Calculated properties

## Zn7S5SeTe (No. 160), uniaxial [0001] strain of +1.5%
HSE results
cell volume per atom: 21.8 Å3/atom

## Ge3ZrO8 (No. 111)
M06-SX results
computed VBM–CBM gap: 3.99 eV